Relaxed structures from a DFT study of Cd on Ga's site at the threading edge (a-type) dislocation in GaN (P63mc)

They can include metastable forms and reference structures, such as a clean host or a free molecule. Learned potentials proposed many of the starting structures, and made any amorphous part.

The defect in the dipole's cell (CdGa339N340, charge -1), relaxed in r2SCAN:
680
Lattice="27.1054 0 -0.0001 1.511 27.6512 -0.0001 0 0 10.3674" pbc="T T T"
Ga 12.821 1.768 0
Ga 26.254 1.76 0
Ga 2.559 1.938 0
Ga 9.429 1.945 0
Ga 4.124 4.737 0.002
Ga 7.868 4.752 0.003
Ga 19.523 7.014 0
Ga 22.721 7.039 0
Ga 16.335 7.073 -0.001
Ga 10.043 7.399 -0.001
Ga 17.973 9.807 0.003
Ga 21.073 9.776 0.003
Ga 14.91 9.942 0.003
Ga 24.165 9.855 0.004
Ga 11.894 10.127 0.003
Ga 27.194 10.051 0.003
Ga 8.967 10.414 -0.001
Ga 19.517 12.546 0.003
Ga 22.577 12.569 0.003
Ga 16.494 12.692 0.002
Ga 25.585 12.771 0.002
Ga 13.498 12.892 0.002
Ga 1.441 13.061 0.001
Ga 10.525 13.121 0.003
Ga 4.449 13.267 0.002
Ga 7.512 13.286 0.003
Ga 18.049 15.424 -0.001
Ga 24.014 15.474 -0.001
Ga 15.073 15.659 0
Ga 26.976 15.772 0.001
Ga 12.076 15.859 0.003
Ga 2.892 15.975 0.004
Ga 9.043 16.013 0.005
Ga 5.966 16.056 0.004
Ga 16.722 18.413 0.004
Ga 25.325 18.482 0.002
Ga 13.694 18.6 0.002
Ga 1.268 18.685 0.003
Ga 10.618 18.744 0.004
Ga 4.374 18.796 0.004
Ga 7.503 18.814 0.004
Ga 15.559 21.28 0.001
Ga 2.655 21.49 -0.001
Ga 9.112 21.54 0
Ga 5.89 21.558 0
Ga 17.492 23.901 0.001
Ga 24.569 23.919 0
Ga 14.134 24.071 0.001
Ga 7.505 24.285 -0.001
Ga 19.35 26.483 0.001
Ga 22.735 26.508 0.001
Ga 15.941 26.661 0.006
Ga 26.15 26.673 0
Ga 2.448 26.846 0
Ga 12.555 26.836 0
Ga 5.837 26.995 -0.001
N 17.976 9.814 1.948
N 21.077 9.78 1.947
N 14.904 9.95 1.95
N 24.171 9.861 1.947
N 11.875 10.14 1.948
N 27.211 10.06 1.946
N 3.035 10.38 1.927
N 8.941 10.417 1.928
N 5.987 10.651 1.905
N 19.524 12.557 1.938
N 22.573 12.581 1.937
N 16.498 12.697 1.943
N 25.58 12.78 1.941
N 13.502 12.905 1.946
N 1.435 13.07 1.94
N 10.528 13.131 1.942
N 4.436 13.294 1.933
N 7.523 13.313 1.934
N 21.039 15.285 1.919
N 18.04 15.416 1.931
N 24.02 15.478 1.931
N 15.07 15.665 1.943
N 26.973 15.785 1.941
N 12.079 15.872 1.945
N 2.885 15.99 1.942
N 9.052 16.028 1.944
N 5.966 16.068 1.943
N 19.577 18.073 1.908
N 22.483 18.139 1.908
N 16.663 18.399 1.939
N 25.367 18.499 1.936
N 13.667 18.61 1.944
N 1.286 18.695 1.943
N 4.381 18.801 1.947
N 7.504 18.819 1.948
N 10.611 18.753 1.947
N 18.504 20.997 1.86
N 23.475 21.178 1.928
N 26.589 21.343 1.946
N 21.31 23.75 1.911
N 17.33 23.95 1.908
N 19.527 1.535 1.964
N 16.196 1.587 1.965
N 22.878 1.598 1.964
N 26.263 1.739 1.964
N 12.809 1.758 1.964
N 2.566 1.917 1.967
N 9.418 1.929 1.968
N 5.996 2.092 1.974
N 17.884 4.28 1.96
N 21.168 4.269 1.961
N 24.483 4.348 1.961
N 14.588 4.371 1.963
N 0.737 4.504 1.965
N 11.239 4.539 1.966
N 4.171 4.713 1.974
N 7.817 4.729 1.975
N 19.525 7.011 1.955
N 22.736 7.035 1.956
N 16.323 7.073 1.956
N 13.12 7.21 1.958
N 25.96 7.152 1.956
N 2.095 7.367 1.955
N 9.89 7.413 1.956
N 5.211 7.799 1.955
N 6.78 7.808 1.956
N 15.452 21.29 1.95
N 12.293 21.444 1.951
N 2.682 21.485 1.951
N 9.103 21.537 1.954
N 5.896 21.552 1.954
N 24.629 23.918 1.962
N 14.087 24.066 1.96
N 27.98 24.089 1.958
N 4.205 24.228 1.959
N 10.789 24.214 1.959
N 7.502 24.271 1.96
N 19.362 26.444 1.972
N 22.766 26.512 1.968
N 15.914 26.669 1.966
N 26.166 26.655 1.962
N 2.454 26.823 1.963
N 12.543 26.821 1.963
N 5.834 26.973 1.966
N 9.176 26.972 1.966
Ga 19.88 19.92 2.482
Ga 22.117 19.979 2.484
Ga 17.855 0.656 2.588
Ga 21.214 0.696 2.592
Ga 14.466 0.836 2.593
Ga 24.598 0.836 2.592
Ga 0.895 1.007 2.594
Ga 11.084 1.005 2.593
Ga 4.311 1.174 2.591
Ga 7.681 1.174 2.591
Ga 16.222 3.432 2.592
Ga 19.522 3.379 2.592
Ga 22.84 3.436 2.593
Ga 12.88 3.591 2.594
Ga 26.192 3.574 2.593
Ga 2.487 3.756 2.598
Ga 9.499 3.77 2.598
Ga 5.997 3.969 2.599
Ga 17.91 6.121 2.594
Ga 21.136 6.109 2.594
Ga 14.687 6.213 2.594
Ga 24.378 6.184 2.594
Ga 0.532 6.338 2.593
Ga 11.449 6.377 2.594
Ga 3.819 6.535 2.595
Ga 8.175 6.553 2.596
Ga 19.519 8.848 2.596
Ga 16.401 8.914 2.597
Ga 22.65 8.871 2.597
Ga 25.758 8.986 2.598
Ga 13.323 9.053 2.598
Ga 1.7 9.191 2.6
Ga 10.289 9.244 2.6
Ga 4.609 9.555 2.594
Ga 7.376 9.569 2.593
Ga 17.977 11.647 2.595
Ga 21.056 11.61 2.595
Ga 24.131 11.693 2.596
Ga 14.942 11.794 2.596
Ga 27.149 11.902 2.595
Ga 11.942 11.991 2.596
Ga 3.005 12.2 2.595
Ga 8.97 12.238 2.596
Ga 5.985 12.406 2.596
Ga 19.51 14.378 2.59
Ga 22.574 14.399 2.591
Ga 16.493 14.532 2.592
Ga 25.578 14.614 2.591
Ga 13.515 14.755 2.593
Ga 1.435 14.902 2.594
Ga 10.523 14.964 2.595
Ga 4.443 15.099 2.597
Ga 7.503 15.118 2.597
Ga 21.041 17.086 2.574
Ga 18.05 17.241 2.582
Ga 24.007 17.301 2.584
Ga 15.111 17.512 2.591
Ga 26.935 17.622 2.592
Ga 12.104 17.712 2.593
Ga 2.859 17.814 2.595
Ga 5.948 17.89 2.595
Ga 9.045 17.853 2.595
Ga 16.944 20.232 2.578
Ga 25.081 20.317 2.582
Ga 13.838 20.447 2.585
Ga 1.119 20.519 2.586
Ga 4.306 20.629 2.59
Ga 7.499 20.649 2.591
Ga 10.68 20.584 2.589
Cd 19.278 22.956 2.559
Ga 22.976 22.967 2.579
Ga 15.728 23.123 2.576
Ga 26.346 23.163 2.583
Ga 2.572 23.314 2.587
Ga 12.413 23.278 2.586
Ga 5.865 23.385 2.589
Ga 9.137 23.372 2.589
Ga 21.097 25.561 2.582
Ga 17.571 25.705 2.583
Ga 24.499 25.746 2.585
Ga 14.199 25.895 2.585
Ga 27.898 25.919 2.589
Ga 4.173 26.066 2.59
Ga 7.506 26.113 2.59
Ga 10.834 26.053 2.589
N 17.914 6.127 4.547
N 21.13 6.116 4.547
N 14.711 6.215 4.547
N 24.352 6.188 4.546
N 0.45 6.329 4.543
N 11.533 6.364 4.544
N 3.562 6.493 4.524
N 8.437 6.511 4.525
N 19.516 8.843 4.541
N 16.403 8.904 4.541
N 22.644 8.866 4.54
N 13.34 9.038 4.54
N 25.742 8.974 4.538
N 1.661 9.171 4.535
N 10.33 9.221 4.537
N 4.537 9.54 4.506
N 7.451 9.555 4.506
N 17.967 11.629 4.535
N 21.056 11.595 4.534
N 24.14 11.676 4.534
N 14.935 11.777 4.538
N 27.156 11.885 4.535
N 11.938 11.972 4.539
N 3.001 12.194 4.527
N 8.975 12.231 4.528
N 5.986 12.37 4.516
N 19.498 14.347 4.522
N 22.588 14.371 4.522
N 16.488 14.521 4.531
N 25.588 14.6 4.53
N 13.509 14.738 4.538
N 1.442 14.89 4.533
N 10.516 14.952 4.536
N 4.45 15.081 4.531
N 7.495 15.1 4.532
N 21.039 17.013 4.492
N 18.078 17.239 4.513
N 23.989 17.293 4.513
N 15.136 17.506 4.537
N 26.921 17.611 4.535
N 12.109 17.7 4.54
N 2.855 17.805 4.538
N 9.042 17.843 4.54
N 5.945 17.882 4.539
N 20.236 19.857 4.539
N 21.809 19.876 4.534
N 17.12 20.244 4.546
N 24.943 20.305 4.539
N 13.888 20.442 4.545
N 28.183 20.52 4.545
N 4.294 20.632 4.546
N 10.692 20.584 4.546
N 7.497 20.652 4.546
N 17.851 0.697 4.556
N 21.208 0.711 4.56
N 14.47 0.855 4.558
N 24.596 0.861 4.556
N 0.893 1.035 4.558
N 11.084 1.029 4.558
N 4.315 1.208 4.562
N 7.675 1.206 4.563
N 19.523 3.399 4.553
N 16.22 3.453 4.554
N 22.836 3.452 4.554
N 12.889 3.604 4.555
N 26.183 3.592 4.554
N 2.474 3.77 4.562
N 9.512 3.781 4.563
N 5.997 4.029 4.575
N 22.89 22.967 4.564
N 15.774 23.127 4.558
N 26.317 23.172 4.553
N 2.563 23.33 4.551
N 12.427 23.289 4.552
N 5.863 23.4 4.551
N 9.139 23.384 4.551
N 21.053 25.586 4.566
N 17.602 25.739 4.557
N 24.486 25.764 4.555
N 14.202 25.919 4.553
N 27.894 25.944 4.554
N 4.175 26.093 4.556
N 7.505 26.134 4.555
N 10.83 26.077 4.556
N 19.232 22.957 4.799
Ga 4.885 7.717 5.089
Ga 7.111 7.729 5.091
Ga 16.193 1.606 5.181
Ga 19.524 1.55 5.181
Ga 22.868 1.61 5.183
Ga 12.822 1.767 5.184
Ga 26.254 1.76 5.184
Ga 2.559 1.938 5.184
Ga 9.429 1.945 5.184
Ga 5.998 2.122 5.181
Ga 17.884 4.29 5.182
Ga 21.165 4.281 5.182
Ga 14.595 4.381 5.181
Ga 24.47 4.36 5.182
Ga 0.715 4.514 5.18
Ga 11.265 4.543 5.18
Ga 4.124 4.737 5.186
Ga 7.869 4.752 5.187
Ga 19.523 7.014 5.184
Ga 22.721 7.038 5.183
Ga 16.335 7.073 5.183
Ga 13.168 7.207 5.181
Ga 25.913 7.152 5.182
Ga 1.947 7.357 5.182
Ga 10.043 7.399 5.183
Ga 17.973 9.807 5.187
Ga 21.073 9.776 5.187
Ga 14.91 9.942 5.187
Ga 24.164 9.855 5.188
Ga 11.895 10.127 5.187
Ga 27.194 10.051 5.187
Ga 3.011 10.379 5.183
Ga 8.967 10.414 5.183
Ga 5.989 10.575 5.172
Ga 19.517 12.546 5.186
Ga 22.577 12.57 5.187
Ga 16.494 12.692 5.185
Ga 25.585 12.772 5.185
Ga 13.498 12.893 5.186
Ga 1.441 13.062 5.185
Ga 10.525 13.122 5.187
Ga 4.449 13.267 5.186
Ga 7.512 13.286 5.187
Ga 21.035 15.261 5.183
Ga 18.049 15.424 5.182
Ga 24.014 15.475 5.183
Ga 15.074 15.661 5.185
Ga 26.976 15.772 5.185
Ga 12.077 15.86 5.187
Ga 2.892 15.975 5.188
Ga 9.044 16.013 5.189
Ga 5.966 16.056 5.188
Ga 19.642 18.097 5.174
Ga 22.41 18.123 5.175
Ga 16.727 18.416 5.182
Ga 25.323 18.483 5.185
Ga 13.696 18.602 5.186
Ga 1.267 18.686 5.187
Ga 10.619 18.745 5.188
Ga 4.374 18.796 5.188
Ga 7.503 18.815 5.188
Ga 18.852 21.119 5.212
Ga 23.209 21.143 5.173
Ga 15.57 21.285 5.173
Ga 26.501 21.336 5.179
Ga 12.334 21.444 5.182
Ga 2.654 21.49 5.183
Ga 9.114 21.54 5.184
Ga 5.89 21.557 5.184
Ga 21.034 23.703 5.226
Ga 17.539 23.89 5.21
Ga 24.557 23.918 5.183
Ga 14.144 24.071 5.179
Ga 27.956 24.104 5.182
Ga 4.2 24.244 5.183
Ga 10.806 24.225 5.182
Ga 7.506 24.284 5.183
Ga 19.352 26.481 5.172
Ga 22.731 26.5 5.179
Ga 15.943 26.656 5.179
Ga 26.148 26.671 5.183
Ga 2.448 26.846 5.183
Ga 12.556 26.835 5.182
Ga 5.837 26.995 5.183
Ga 9.178 26.991 5.182
N 19.526 1.532 7.147
N 16.195 1.586 7.148
N 22.87 1.585 7.148
N 12.815 1.748 7.149
N 26.26 1.735 7.148
N 17.884 4.278 7.144
N 21.168 4.267 7.144
N 24.479 4.343 7.145
N 14.588 4.37 7.146
N 0.736 4.502 7.149
N 11.242 4.536 7.15
N 19.525 7.01 7.139
N 22.735 7.034 7.139
N 16.323 7.073 7.14
N 13.121 7.21 7.142
N 25.958 7.15 7.14
N 2.095 7.366 7.139
N 9.892 7.412 7.14
N 5.211 7.798 7.138
N 6.78 7.807 7.14
N 17.976 9.814 7.132
N 21.077 9.78 7.131
N 24.17 9.862 7.131
N 14.904 9.951 7.134
N 11.876 10.141 7.132
N 27.211 10.059 7.13
N 3.035 10.379 7.111
N 8.941 10.417 7.112
N 5.987 10.651 7.089
N 19.524 12.559 7.122
N 22.572 12.583 7.121
N 16.5 12.7 7.127
N 25.58 12.779 7.125
N 13.505 12.909 7.13
N 1.435 13.07 7.124
N 10.529 13.132 7.125
N 4.436 13.294 7.117
N 7.524 13.313 7.118
N 21.035 15.292 7.103
N 18.042 15.424 7.115
N 24.02 15.476 7.114
N 15.076 15.675 7.128
N 26.973 15.785 7.125
N 12.081 15.874 7.129
N 2.884 15.991 7.126
N 9.053 16.029 7.127
N 5.967 16.068 7.127
N 19.569 18.1 7.088
N 22.484 18.131 7.087
N 16.68 18.425 7.117
N 25.365 18.499 7.121
N 13.674 18.614 7.128
N 1.285 18.696 7.127
N 4.381 18.801 7.131
N 7.505 18.82 7.132
N 10.615 18.754 7.131
N 18.568 21.131 7.147
N 23.472 21.174 7.103
N 15.471 21.293 7.122
N 26.585 21.343 7.129
N 12.303 21.445 7.135
N 2.681 21.485 7.135
N 9.107 21.537 7.137
N 5.896 21.552 7.137
N 24.584 23.909 7.146
N 14.12 24.063 7.14
N 27.969 24.087 7.142
N 4.203 24.227 7.143
N 10.799 24.212 7.143
N 7.505 24.271 7.144
N 19.355 26.457 7.146
N 22.735 26.474 7.15
N 15.933 26.641 7.145
N 26.156 26.646 7.147
N 2.451 26.82 7.147
N 12.55 26.816 7.147
N 5.834 26.972 7.15
N 9.178 26.971 7.15
N 2.565 1.916 7.151
N 9.421 1.927 7.152
N 5.996 2.091 7.158
N 4.171 4.712 7.158
N 7.818 4.728 7.159
N 21.077 23.652 7.201
N 17.484 23.887 7.18
Ga 19.905 19.925 7.69
Ga 22.133 19.964 7.666
Ga 17.855 0.663 7.774
Ga 21.202 0.677 7.773
Ga 14.472 0.823 7.775
Ga 24.594 0.83 7.775
Ga 0.893 1.005 7.777
Ga 11.086 1.002 7.777
Ga 4.311 1.173 7.775
Ga 7.682 1.173 7.775
Ga 16.22 3.432 7.776
Ga 19.523 3.377 7.776
Ga 22.836 3.428 7.776
Ga 12.882 3.586 7.777
Ga 26.191 3.571 7.777
Ga 2.486 3.755 7.782
Ga 9.5 3.768 7.782
Ga 5.997 3.968 7.782
Ga 17.91 6.12 7.777
Ga 21.136 6.108 7.777
Ga 14.687 6.213 7.777
Ga 24.376 6.182 7.777
Ga 0.531 6.337 7.777
Ga 11.45 6.375 7.777
Ga 3.819 6.534 7.778
Ga 8.175 6.553 7.78
Ga 19.519 8.848 7.78
Ga 16.401 8.914 7.781
Ga 22.649 8.871 7.78
Ga 25.757 8.986 7.782
Ga 13.323 9.053 7.782
Ga 1.699 9.191 7.783
Ga 10.29 9.244 7.784
Ga 4.609 9.555 7.777
Ga 7.377 9.569 7.777
Ga 17.978 11.648 7.779
Ga 21.056 11.61 7.778
Ga 24.129 11.694 7.779
Ga 14.943 11.795 7.78
Ga 27.149 11.901 7.778
Ga 11.943 11.993 7.779
Ga 3.005 12.2 7.779
Ga 8.97 12.239 7.779
Ga 5.986 12.407 7.779
Ga 19.509 14.379 7.774
Ga 22.572 14.402 7.774
Ga 16.495 14.536 7.775
Ga 25.578 14.613 7.775
Ga 13.519 14.76 7.777
Ga 1.434 14.902 7.778
Ga 10.525 14.966 7.779
Ga 4.443 15.099 7.781
Ga 7.504 15.118 7.781
Ga 21.034 17.093 7.756
Ga 18.052 17.247 7.769
Ga 24.008 17.298 7.768
Ga 15.123 17.525 7.774
Ga 26.934 17.623 7.776
Ga 12.109 17.715 7.777
Ga 2.858 17.814 7.778
Ga 5.949 17.89 7.779
Ga 9.048 17.854 7.779
Ga 16.958 20.252 7.767
Ga 25.08 20.317 7.766
Ga 13.849 20.45 7.768
Ga 28.222 20.521 7.77
Ga 4.306 20.629 7.774
Ga 7.501 20.65 7.775
Ga 10.686 20.586 7.773
Ga 19.15 22.908 7.775
Ga 22.929 22.938 7.767
Ga 15.745 23.112 7.767
Ga 26.328 23.16 7.765
Ga 2.567 23.313 7.77
Ga 12.427 23.277 7.769
Ga 5.865 23.385 7.773
Ga 9.142 23.371 7.773
Ga 21.048 25.552 7.773
Ga 17.596 25.718 7.777
Ga 24.484 25.736 7.772
Ga 14.205 25.892 7.773
Ga 27.893 25.916 7.773
Ga 4.171 26.065 7.774
Ga 7.507 26.112 7.774
Ga 10.837 26.051 7.773
N 17.851 0.698 9.742
N 21.209 0.714 9.739
N 14.469 0.856 9.738
N 24.596 0.862 9.738
N 0.894 1.035 9.741
N 11.084 1.029 9.741
N 4.315 1.208 9.746
N 7.675 1.206 9.746
N 19.524 3.399 9.737
N 16.22 3.454 9.737
N 22.836 3.453 9.736
N 12.888 3.605 9.738
N 26.184 3.592 9.737
N 2.474 3.77 9.745
N 9.512 3.781 9.746
N 17.914 6.127 9.731
N 21.131 6.117 9.731
N 14.711 6.215 9.73
N 24.352 6.189 9.729
N 0.45 6.329 9.727
N 11.533 6.364 9.728
N 3.562 6.493 9.708
N 8.437 6.511 9.709
N 19.516 8.843 9.724
N 16.403 8.904 9.724
N 22.644 8.866 9.724
N 13.34 9.038 9.724
N 25.742 8.974 9.722
N 1.661 9.171 9.718
N 10.33 9.221 9.72
N 4.537 9.54 9.689
N 7.451 9.555 9.69
N 17.967 11.629 9.718
N 21.055 11.595 9.717
N 24.14 11.676 9.717
N 14.935 11.777 9.721
N 27.156 11.885 9.719
N 11.938 11.972 9.723
N 3.002 12.194 9.71
N 8.975 12.231 9.712
N 5.986 12.37 9.7
N 19.497 14.348 9.706
N 22.588 14.371 9.705
N 16.489 14.521 9.714
N 25.588 14.6 9.714
N 13.509 14.737 9.721
N 1.442 14.89 9.717
N 10.516 14.952 9.72
N 4.45 15.081 9.715
N 7.495 15.1 9.716
N 21.04 17.012 9.672
N 18.078 17.241 9.698
N 23.99 17.291 9.698
N 15.135 17.504 9.718
N 26.922 17.61 9.718
N 12.108 17.699 9.723
N 2.855 17.804 9.721
N 9.041 17.843 9.723
N 5.945 17.882 9.722
N 20.246 19.849 9.72
N 21.82 19.872 9.717
N 17.09 20.233 9.709
N 24.945 20.305 9.724
N 13.882 20.44 9.728
N 28.184 20.52 9.728
N 4.294 20.632 9.729
N 10.69 20.584 9.729
N 7.496 20.651 9.729
N 22.912 22.956 9.725
N 15.749 23.116 9.724
N 26.32 23.172 9.732
N 2.564 23.33 9.734
N 12.423 23.289 9.733
N 5.863 23.4 9.734
N 9.138 23.384 9.734
N 21.051 25.606 9.739
N 17.602 25.756 9.735
N 24.486 25.765 9.739
N 14.203 25.918 9.739
N 27.894 25.944 9.737
N 4.175 26.093 9.739
N 7.505 26.135 9.739
N 10.83 26.077 9.739
N 5.997 4.029 9.758
N 19.212 22.944 9.76
Ga 4.885 7.717 10.273
Ga 7.111 7.729 10.275
Ga 16.192 1.606 10.366
Ga 19.525 1.552 10.365
Ga 22.869 1.612 10.366
Ga 5.998 2.122 10.365
Ga 17.884 4.29 10.366
Ga 21.165 4.282 10.366
Ga 14.595 4.381 10.365
Ga 24.471 4.36 10.365
Ga 0.715 4.514 10.363
Ga 11.264 4.544 10.363
Ga 13.168 7.207 10.365
Ga 25.913 7.152 10.365
Ga 1.947 7.357 10.366
Ga 3.011 10.379 10.366
Ga 5.989 10.575 10.355
Ga 21.036 15.261 10.366
Ga 19.645 18.093 10.366
Ga 22.411 18.119 10.363
Ga 18.821 21.098 10.358
Ga 23.215 21.139 10.366
Ga 26.503 21.336 10.364
Ga 12.33 21.444 10.366
Ga 21.098 23.721 10.355
Ga 27.958 24.104 10.365
Ga 4.2 24.245 10.366
Ga 10.804 24.225 10.366
Ga 9.177 26.991 10.366
